Hf<sub>2</sub>TiNbSi<sub>8</sub> in #6, point defect Vac<sub>Si</sub>[0] (site 4 of 8), 24-atom supercell, referenced to the pure elements / OFR2 (remark: doubtful: it includes the strain energy of another functional's geometry) / formation energy: 1.08 eV
Ru<sub>2</sub>RhAl<sub>3</sub> in #123, point defect Vac<sub>Al</sub>[0] (next to 8 Ru), 24-atom supercell, referenced to the pure elements / r2SCAN meta-GGA / formation energy: 4.89 eV
TaNb<sub>5</sub>As<sub>2</sub>P<sub>4</sub> in #8, point defect O<sub>i</sub>[0], 36-atom supercell, referenced to the pure elements / r2SCAN meta-GGA / formation energy: -1.68 eV
Hf2Sn2S7Se in Pm, neutral Se-on-Sn antisite (next to 6 S), 24-atom cell, from the pure elements / r2SCAN meta-GGA (remark: doubtful: it includes the strain energy of another functional's geometry) / formation energy: 2.33 eV
PdGeTe in #198, point defect Pd<sub>Ge</sub>[0], 24-atom supercell, referenced to the pure elements / DFT (PBEsol) / formation energy: 1.20 eV
La4GaSb in C2/c, neutral La-on-Sb antisite, 24-atom cell, from the pure elements / optB88-vdW (remark: doubtful: it includes the strain energy of another functional's geometry) / formation energy: 3.09 eV
MgLaZn<sub>2</sub>In in #119, point defect Zn<sub>Mg</sub>[0], 25-atom supercell, referenced to the pure elements / PET-MAD-S 1.6 (machine-learned potential) / formation energy: 0.10 eV
ScGe2 in C2/c, neutral Sc vacancy, 48-atom cell, Ge-rich / r2SCAN meta-GGA / formation energy: 2.13 eV
AgCu<sub>4</sub>F<sub>8</sub> in #12, point defect Vac<sub>Cu</sub>[0] (site 2 of 2), 26-atom supercell, referenced to the pure elements / DFT (PBEsol) / formation energy: 0.73 eV
MgZn5S5Se in P3m1, neutral Zn-on-Mg antisite, 48-atom cell, from the pure elements / DFT-LDA (remark: doubtful: it includes the strain energy of another functional's geometry) / formation energy: 1.08 eV
MoSiC<sub>2</sub> in #1, point defect Vac<sub>Si</sub>[0] (site 1 of 3), 24-atom supercell, referenced to the pure elements / r2SCAN meta-GGA / formation energy: 4.91 eV
PtAuGa2 in P-3m1, neutral Pt vacancy, 36-atom cell, from the pure elements / HSE06 hybrid DFT (remark: doubtful: it includes the strain energy of another functional's geometry) / formation energy: 1.85 eV
ScAu<sub>4</sub> in #12, point defect Vac<sub>Sc</sub>[0], in the scandium-rich limit, using a cell of 30 atoms / r2SCAN+rVV10 / formation energy: 3.90 eV
Ti4InSnC2 in P-6m2, neutral Sn vacancy, 32-atom cell, from the pure elements / DFT (PBEsol) / formation energy: 2.09 eV
ordered GaP<sub>0.75</sub>As<sub>0.125</sub>Sb<sub>0.125</sub> in #38, point defect Vac<sub>Ga</sub>[0] (next to 3 P and 1 Sb), 32-atom supercell, referenced to the pure elements / r2SCAN meta-GGA / formation energy: 3.24 eV
Ca<sub>4</sub>MgAg in #123, point defect Mg<sub>Ca</sub>[0] (4-fold site), 24-atom supercell, referenced to the pure elements / DFT-LDA (remark: doubtful: it includes the strain energy of another functional's geometry) / formation energy: 0.31 eV
MgMnBi<sub>2</sub>S<sub>4</sub>Br<sub>2</sub> in #12, point defect Br<sub>S</sub>[0] (3-fold site), 30-atom supercell, referenced to the pure elements / MACE-MPA-0 (machine-learned potential) (remark: not the ground state) / formation energy: 0.04 eV
Cd<sub>2</sub>P<sub>2</sub>O<sub>7</sub> in #2, point defect Vac<sub>P</sub>[0] (site 2 of 2), 44-atom supercell, referenced to the pure elements / r2SCAN+D4 (remark: doubtful: it includes the strain energy of another functional's geometry) / formation energy: 11.76 eV
InAl<sub>2</sub>P<sub>3</sub> in #146, point defect Vac<sub>P</sub>[0] (site 3 of 4), 48-atom supercell, referenced to the pure elements / r2SCAN+D3(BJ)-ATM / formation energy: 4.26 eV
Mg<sub>3</sub>ZrIr<sub>4</sub> in #229, point defect Ir<sub>Zr</sub>[0], 32-atom supercell, referenced to the pure elements / r2SCAN meta-GGA (remark: doubtful) / formation energy: 3.67 eV
Zr<sub>2</sub>Ti<sub>5</sub>NiSi<sub>8</sub> in #6, point defect Vac<sub>Si</sub>[0] (site 1 of 8), 32-atom supercell, referenced to the pure elements / r2SCAN meta-GGA / formation energy: 1.65 eV
NbW<sub>3</sub> in #225, point defect Vac<sub>Nb</sub>[0], in the tungsten-rich limit, using a cell of 32 atoms / HSE06 hybrid DFT (remark: doubtful: it includes the strain energy of another functional's geometry) / formation energy: 4.74 eV
Sc3Si5 in P31m, neutral H interstitial, 24-atom cell, Sc-rich / vdW-DF-C09 (remark: doubtful: it includes the strain energy of another functional's geometry) / formation energy: 0.06 eV
Ba<sub>2</sub>ScPd<sub>4</sub>Sn<sub>3</sub> in #115, point defect Sc<sub>Pd</sub>[0] (site 3 of 3), 30-atom supercell, referenced to the pure elements / PET-OMat-S (machine-learned potential) / formation energy: 2.16 eV
KLaIn<sub>2</sub>Cl<sub>6</sub> in #146, point defect Vac<sub>Cl</sub>[0] (site 2 of 2), 30-atom supercell, referenced to the pure elements / r2SCAN meta-GGA / formation energy: 3.93 eV
Cd<sub>7</sub>S<sub>6</sub>Se in #160, point defect H<sub>i</sub>[0], 42-atom supercell, referenced to the pure elements / HSE06 hybrid DFT (remark: doubtful: it includes the strain energy of another functional's geometry) / formation energy: 2.03 eV
Ti<sub>2</sub>Sn<sub>3</sub>SSe<sub>9</sub> in #1, point defect Vac<sub>Se</sub>[0] (site 7 of 9), 30-atom supercell, referenced to the pure elements / DFT-LDA (remark: doubtful: it includes the strain energy of another functional's geometry) / formation energy: 0.63 eV
InGeI<sub>3</sub> in #63, point defect Vac<sub>In</sub>[0], 30-atom supercell, referenced to the pure elements / PET-OMat-S (machine-learned potential) / formation energy: 0.63 eV
WPt<sub>4</sub>Cu<sub>3</sub> in #12, point defect Cu<sub>Pt</sub>[0], 32-atom supercell, referenced to the pure elements / DFT (PBEsol) (remark: doubtful: it relaxed to a cell whose proportions differ from the given one's by over 8%) / formation energy: 0.71 eV
ordered AlP<sub>0.75</sub>As<sub>0.25</sub> in #38, point defect P<sub>Al</sub>[0] (site 1 of 5), 32-atom supercell, referenced to the pure elements / vdW-DF-C09 (remark: doubtful: it includes the strain energy of another functional's geometry) / formation energy: 2.96 eV
AuCu<sub>6</sub>Sn<sub>5</sub> in #187, point defect Sn<sub>i</sub>[0], 36-atom supercell, referenced to the pure elements / HSE06 hybrid DFT (remark: doubtful: it includes the strain energy of another functional's geometry) / formation energy: -0.42 eV
MoCuAl<sub>2</sub> in #65, point defect N<sub>i</sub>[0], 32-atom supercell, referenced to the pure elements / DFT (PBEsol) / formation energy: -0.07 eV